Simulation summary

Q: What does PBEsol+D3 give for CsNa2Sb (Fm-3m)?
A: The volume is 31.1 Å³/atom.